Calculated properties

Crystal & Symmetry & Case & Theory & Total magnetic moment per atom [μB/atom] \\
\hline
intermetallic PtNi₂ & P3̄m1 & at the lattice parameters of CoNi₂ & LDA (VWN) & 0.45 \\